| crystal | space group | case | functional | result |
|---|---|---|---|---|
| cobalt mercury oxide (CoHg5O6) | P3m1 | - | GGA-PBE | DOS near EF (about ±0.4 eV) 0.268 states/eV per atom; spin polarization near the Fermi level -72.53 %; largest local spin magnetic moment μ_spin 2.686 Bohr magnetons |
| lanthanum scandium lutetium oxide (La2ScLuO6) | P3m1 | on the lattice of La2YLuO6 | GGA-PBE | mean NN distance 2.255 Å; ⟨dNN⟩ (Sc site, 4-fold coordination) 2.151 Å |
| SnGe2O6 | C2 | C2 order with 33% unlike pairs | GGA-PBE | E_form -1.50 eV/atom |
| lead magnesium molybdenum oxide (Pb2MgMoO6) | C2/m | - | GGA-PBE | calculated Eg^dir 1.867 eV |